DFT results

| Formula | Symmetry | Functional | Remark | Result | observed |
|---|---|---|---|---|---|
| ScCu2In | P63/mmc | r2SCAN | - | mean Bader charge (Sc) 1.49 e; mean Bader charge (Cu) -0.63 e; mean Bader charge (In) -0.24 e | - |
| Ni8GaAs2 | C2/m | r2SCAN | - | interband ε2 (0.5 eV) 79; interband ε2 (0.75 eV) 41; interband ε2 (1 eV) 40; interband ε2 (1.25 eV) 35; interband ε2 (1.5 eV) 28; interband ε2 (2 eV) 19 | - |
| Sr2CoPdAs4 | Amm2 | r2SCAN | - | states at the Fermi level per eV per atom of its element (Sr 4d) 0.14; states at the Fermi level per eV per atom of its element (Co 3d) 0.87; states at the Fermi level per eV per atom of its element (Pd 4d) 0.21; states at the Fermi level per eV per atom of its element (As 4s) 0.028; states at the Fermi level per eV per atom of its element (As 4p) 0.26 | - |
| CrTi3Te8 | R-3m | r2SCAN+rVV10 | - | bulk modulus 29 GPa | - |
| PbEu(OH)2Br2 | Cm | r2SCAN shifted to the HSE06 gap | - | refractive index at 589 nm (at 15° from a) 1.80; refractive index at 589 nm (along b) 1.92; refractive index at 589 nm (at 13° from c) 1.99 | - |
| BaBr2·H2O | Pnma | r2SCAN | - | theoretical least direct gap 5.14 eV | - |
| Mg2PdCu2 | R-3m | r2SCAN | - | mean Bader basin volume (Mg) 5.7 Å³; mean Bader basin volume (Pd) 25.6 Å³; mean Bader basin volume (Cu) 18.2 Å³ | - |
| yttrium trihydride | P63cm | r2SCAN | - | shear modulus 58.0 GPa; Young's modulus 141 GPa; Poisson ratio 0.21; density 3.99 g/cm³; hydrostatic bulk modulus 80.8 GPa; universal anisotropy index 0.49 | YH3 (P-3c1): bulk modulus 77.5 GPa; YH3 (hexagonal close-packed): density 3.946 g/cm³ (X-ray density) |
| YSc5Ni2 | Cmcm | r2SCAN | - | states at the Fermi level per eV per atom of its element (Y 4d) 0.87; states at the Fermi level per eV per atom of its element (Sc 3d) 0.94; states at the Fermi level per eV per atom of its element (Ni 3d) 0.30 | - |
| Gd2CBr | P63/mmc | r2SCAN | - | states at the Fermi level 0.25 per eV per atom | - |
| NaLaP4O12 | P21/c | r2SCAN | - | hole mass (at 2° from the normal to the ab plane) 5.4 m_e; hole mass (along b) 11 m_e | - |
| Ra2Ge | Pnma | r2SCAN | - | reflectance (450 nm) 50 %; reflectance (550 nm) 49 %; reflectance (633 nm) 53 %; reflectance (650 nm) 53 % | - |
| FePt2Au | R-3m | r2SCAN | - | absorption of a small sphere in water (400 to 700 nm) 17 μm²/μm³; absorption of a small sphere in water (700 to 1350 nm) 3.1 μm²/μm³ | - |
| Li3NpV2S6 | C2/m | r2SCAN | - | electrons per atom (filled shells, Np 6d) 2.4; electrons per atom (filled shells, Np 5f) 4.0; band centre from the valence band top (filled shells, Np 5f) -0.86 eV; electrons per atom (filled shells, V 3d) 3.6; band centre from the valence band top (filled shells, V 3d) -1.46 eV; electrons per atom (filled shells, S 3p) 4.8 | - |
| ScFeIr | Imma | r2SCAN | - | reflectance (450 nm) 55 %; reflectance (550 nm) 56 %; reflectance (633 nm) 57 %; reflectance (650 nm) 57 % | - |
| Ba2(H2PO3)2(C2O4) | C2/c | r2SCAN+rVV10 | - | electron effective mass 4.80 electron masses | - |
| Tl4YCl7 | C2/m | r2SCAN+rVV10 | - | electrons per atom (filled shells, Tl 6s) 1.9; band centre from the valence band top (filled shells, Tl 6s) -3.21 eV; electrons per atom (filled shells, Tl 6p) 0.8; electrons per atom (filled shells, Y 4d) 1.6; electrons per atom (filled shells, Cl 3p) 5.4; band centre from the valence band top (filled shells, Cl 3p) -2.06 eV | - |
| BaLaAgTe2S | Cmcm | r2SCAN+rVV10 | - | bulk over shear modulus 1.71; longitudinal sound speed 3.64 km/s; transverse sound speed 2.09 km/s; mean sound speed 2.32 km/s; Debye temperature 220 K; minimum lattice thermal conductivity 0.44 W/(m K) | - |
| antimony selenobromide | Pnma | r2SCAN+rVV10 | - | elastic constant (C11) 29.8 GPa; elastic constant (C12) 13.2 GPa; elastic constant (C13) 18.5 GPa; elastic constant (C22) 61.9 GPa; elastic constant (C23) 12.9 GPa; elastic constant (C33) 25.8 GPa | - |
| Y6AsTe5 | C2/m | r2SCAN+rVV10 | - | absorption of a small sphere in water (400 to 700 nm) 18 μm²/μm³; absorption of a small sphere in water (700 to 1350 nm) 17 μm²/μm³ | - |
| C19H13ClF2N2O2 | P-1 | r2SCAN+rVV10 | - | theoretical band gap 2.77 eV | - |
| Ca2RhGe2 | C2/m | r2SCAN | - | states at the Fermi level per eV per atom of its element (Ca 3d) 0.26; states at the Fermi level per eV per atom of its element (Rh 4d) 0.45; states at the Fermi level per eV per atom of its element (Ge 4s) 0.019; states at the Fermi level per eV per atom of its element (Ge 4p) 0.36 | - |
| La2TiIr3Ge4 | P-4m2 | r2SCAN | - | formation energy -0.83 eV per atom | - |
| Co2Ni | Pnma | r2SCAN | - | mean Bader charge (Co) 0.09 e; mean Bader charge (Ni) -0.18 e | - |
| BiCu2F6 | P-1 | r2SCAN+U | - | mean Bader basin volume (Bi) 16.1 Å³; mean Bader basin volume (Cu) 11.5 Å³; mean Bader basin volume (F) 13.5 Å³ | - |
| YTiNbO6 | P21/c | r2SCAN | - | hole mass (at 8° from the normal to the ab plane) 1.4 m_e; hole mass (along b) 2.5 m_e; hole mass (at 8° from a) 6.7 m_e | - |
| PdPtGa4 | P4/mmm | r2SCAN | - | mean Bader charge (Pd) -0.99 e; mean Bader charge (Pt) -1.37 e; mean Bader charge (Ga) 0.59 e | - |
| CsLi2BaBr5 | P4/mmm | r2SCAN+rVV10 | - | volume 31.0 Å³ per atom | - |
| C16H10N2OS | P-1 | r2SCAN+rVV10 | - | elastic constant (C45) -3.6 GPa; elastic constant (C46) -0.1 GPa; elastic constant (C56) -0.2 GPa | - |
| Y6MgS8 | Fm-3m | r2SCAN | - | mean Bader basin volume (Y) 15.0 Å³; mean Bader basin volume (Mg) 5.7 Å³; mean Bader basin volume (S) 29.4 Å³ | - |
| Ta4VMo5 | P4/mmm | r2SCAN | metallic, and in good metals electrons carry most of the heat | bulk over shear modulus 3.34; longitudinal sound speed 5.10 km/s; transverse sound speed 2.36 km/s; mean sound speed 2.66 km/s; Debye temperature 313 K; minimum lattice thermal conductivity 0.85 W/(m K) | - |
| Ba5WN5 | C2/m | r2SCAN+rVV10 | - | theoretical least direct gap with spin-orbit coupling 0.44 eV | - |